Simulation summary

r2SCAN gives orthorhombic Zn2NBr in Pna2_1, no. 33 a net magnetization of 0.0 Bohr magnetons per atom.

DD-r2SCANH with spin-orbit coupling predicts that trigonal Y2Mg6S9 in P-31m, no. 162 has a difference between the lowest direct and fundamental band gaps (E_dir − Eg) in DD-r2SCANH of 0.24 eV.